DFT results

Q: What does r2SCAN+rVV10 give for the Ir(111)/SnS monolayer contact (remark: the sheet didn't stay whole)?
A: The ideal work of separation (unrelaxed) is 2.03 J/m^2, the height of the monolayer above the substrate surface is 2.35 Å, the WF of the contact is 5.61 eV and the vacuum level with the sheet relative to that without it is -1.53 eV.

Q: What does r2SCAN+rVV10 give for the IrO2(110)/antimonene monolayer contact (remark: the sheet didn't stay whole)?
A: The ideal work of separation (unrelaxed) is 2.45 J/m^2, the height of the monolayer above the substrate surface is 1.49 Å, the WF of the contact is 5.98 eV and the vacuum level with the sheet relative to that without it is -1.75 eV.

Q: What does r2SCAN+rVV10 give for monolayer Bi2Te3 on In(101)?
A: The ideal work of separation (unrelaxed) is 0.455 J/m^2, the height of the monolayer above the substrate surface is 3.10 Å, the WF of the contact is 3.94 eV and the vacuum level with the sheet relative to that without it is 0.333 eV.

Q: What does r2SCAN+rVV10 give for the Mg(0001)/WSe2 monolayer contact?
A: The ideal work of separation (unrelaxed) is 0.335 J/m^2, the height of the monolayer above the substrate surface is 3.15 Å, the WF of the contact is 3.94 eV and the vacuum level with the sheet relative to that without it is 0.202 eV.